Calculated properties

Task: estimate the r2SCAN+rVV10 result for a free-standing (101) film of 8 cation layers cut from polar orthorhombic (Pca21) Hf0.5Zr0.5O2 (polar axis c, Hf and Zr in alternate planes, at +1.5% biaxial strain, bare) (remark: not checked against measurements; includes the effect of the field from its faces' net charge; it may have no barrier to the lower form; only metastable).
Answer: half the slab's total excess 2D stress along the 5.11 Å lattice vector (tensile positive) -3.93 N/m, surface excess stress per side of the slab, at right angles to the 5.11 Å cell axis (negative if compressive) -0.48 N/m and per-face excess shear stress magnitude along the 5.11 Å cell vector 0.28 N/m